Calculated properties

r2SCAN+rVV10 predicts that NiPd₃Ag [C2/c] has a magnetic moment per atom of 0.32 Bohr magnetons per atom. r2SCAN gives YNiB2 [Amm2] (+0.75% uniaxial strain along [100]) a minimum optical phonon frequency ω_min at the Γ point (imaginary modes negative) of 144.7 cm⁻¹. LDA gives K₃InBr₄ [I4/mmm] a hole effective mass (harmonic mean over directions) of 0.410 m_e, a Voigt–Reuss–Hill shear modulus of 8.80 GPa, a Young's modulus (Voigt–Reuss–Hill average) of 23.30 GPa, an elastic constant C11 of 53.90 GPa and an elastic constant C12 of 5.97 GPa. BEEF-vdW gives Hf₂Pd₃Ag [P4mm] a minimum optical phonon frequency ω_min at the Γ point (imaginary modes negative) of 74.02 cm⁻¹. r2SCAN gives Sr₈Co₃Ru [Pm3̄m] (cell parameters taken from Sr₈RuIr₃) (remark: doubtful) a minimum optical phonon frequency ω_min at the Γ point (imaginary modes negative) of -29.61 cm⁻¹. PET-OMAD-S (machine-learned potential) gives BeMg₃Te₄ [Cm] (-1.5% uniaxial strain parallel to [010]) a volume per atom of 30.0 Å³ per atom. rMS-RPBEl gives CoPdNi2 [R3m] (+2.4% biaxial strain in the (0001) plane) a computed electronic band gap of 0.00 eV. HSE06 predicts that Mg3SnTe4 [I-42m] has a volume per atom of 36.6 Å³ per atom.